Q: What does rev-vdW-DF2//r2SCAN+rVV10 give for AlMe3 adsorbed on fluorinated wurtzite ZnO(0001), with 5.6 bridging F per nm² (coverage 0.92 per nm², intact) (remark: not checked against measurements; the slab has an unscreened polarization field; counts from the monomer, though the vapour can be largely dimers; at best metastable, as a reacted form is lower in r2SCAN+rVV10; a bond of the surface opens)?
A: The adsorption energy (negative if bound) is -1.60 eV.

Task: estimate the transition-state theory on HSE06-D3(BJ)//r2SCAN+rVV10 result for (cyclopentadienyl)tris(dimethylamido)hafnium adsorbed on a full inhibitor layer of butanoic acid (bound by nPrCOOH + OH* → C4H7O2* + H2O; 5.0 per nm²), less one molecule per cell, on non-crystalline HfO2 with 6.7 surface OH groups per square nanometer (1.19 nm² cell) (remark: not checked against measurements; one patch of a glass that a learned potential made; with estimated vibrations).
Answer: Arrhenius activation energy of molecular desorption (250 °C) 0.86 eV, log10 of the rate constant of molecular desorption in s⁻¹ (150 °C) 8.8, log10 of the rate constant of molecular desorption in s⁻¹ (250 °C) 10.8 and log10 of the rate constant of molecular desorption in s⁻¹ (350 °C) 12.1

Q: What does transition-state theory on r2SCAN+rVV10 give for a single Mo adatom on monolayer 1T-SnS2 (remark: this method missed its lab check on barriers; may depend on the cell and k-mesh; assumes that the spin changes freely along the path; functionals disagree on its spin; the prefactor is assumed, and may be tenfold off)?
A: The rate per path of hopping in the easiest direction (25 °C) is 2.7e-21 s⁻¹, the rate per path of hopping in the easiest direction (100 °C) is 1.7e-14 s⁻¹, the rate per path of hopping in the easiest direction (250 °C) is 1e-06 s⁻¹ and the rate per path of hopping in the easiest direction (400 °C) is 0.023 s⁻¹.

Q: What does HSE06 on r2SCAN geometries give for an In atom (bonded to 6 O at 2.12 to 2.29 Å) in amorphous InGaZnO4 (defect-free, quenched sample 4) (remark: such values missed their lab check, which had only other elements; a learned potential made the glass)?
A: The quadrupole coupling C_Q of ¹¹⁵In is 135 MHz.

Q: What does G0W0@r2SCAN + r2SCAN relaxation energies give for P in an interstitial position (P_i) in β-silicon nitride (remark: a lower state may be missing; the host's gap may be too narrow; not converged with the cell's size; not checked against measurements)?
A: The transition level above valence band (0/-1) is 3.50 eV and the transition level above valence band (-1/-3) is 4.66 eV.

Task: estimate the RPBE//rev-vdW-DF2 result for the reaction CH3CH* → CH3* + CH* on W(110) (remark: not checked against measurements).
Answer: reaction energy (each species adsorbed separately) -0.98 eV

Q: What does transition-state theory on r2SCAN+rVV10 give for the reaction [C5H6O2]H* + TiCl4 → [C5H6O2]TiCl3* + HCl at a full inhibitor layer of acetylacetone (enol) (bound by Hacac → C5H7O2* + ½ H2; 2.5 per nm²) on clean (0001) surface of ruthenium (1.57 nm² cell, gas at 10 Pa) (remark: not checked against measurements; from a constrained structure, not a true saddle; the top may be a constrained point on the way into the layer; with estimated vibrations)?
A: The Arrhenius activation energy of the reaction from the adsorbed state (250 °C) is 0.30 eV, the log10 of the prefactor of the reaction from the adsorbed state in s⁻¹ (250 °C) is 13.0, the log10 of the rate constant of the reaction from the adsorbed state in s⁻¹ (250 °C) is 10.1 and the log10 of the reaction probability per collision (250 °C) is -2.0.

Task: estimate the r2SCAN-D4//ωB97X-D3(BJ) result for the gas-phase ion-pair formation e⁻ + MoCl4(NCMe) → MoCl3(NCMe)⁺ + Cl⁻ + e⁻ (NCMe: acetonitrile) (remark: not checked against measurements).
Answer: thermochemical threshold energy at 0 K 6.75 eV

Q: What does DD-r2SCAN give for As on O's site in alpha-quartz SiO2 (space group P3221) (net spin 0 μB at charge +1 and 1 μB at charge 0) (remark: the spin is unsure; a lower electronic state was found; a lower state was found)?
A: The transition level above valence band (+1/0) is 3.94 eV and the transition level below conduction band (+1/0) is 6.64 eV.

Task: estimate the r2SCAN+rVV10 result for polar orthorhombic (Pca21) ZrO2 with Ti on 6.25% of the cation sites (clamped to the polar phase's (111) plane at -3% biaxial strain, in its own lowest orientation, one quasi-random Zr30Ti2O64 cell).
Answer: mean Bader charge of Ti 2.35 e, mean Bader charge of Zr 2.68 e and mean Bader charge of O -1.33 e

Q: What does HSE06 ΔSCF on r2SCAN+rVV10 geometries give for an N atom (bonded to 3 H, and to Al of the surface; donating an H bond to N) of intact adsorbed NH3 on bare AlN(10-10) surface (coverage 1.08 per nm²) (remark: not checked against measurements)?
A: The core-level N 1s binding-energy shift (relative to N bonded to 3 H in gaseous NH3) is 0.23 eV.

Task: estimate the r2SCAN-D4//ωB97X-D3(BJ) result for O atom loss from gaseous SOF4 to form SF4 (remark: not checked against measurements).
Answer: bond dissociation energy at 0 K 3.80 eV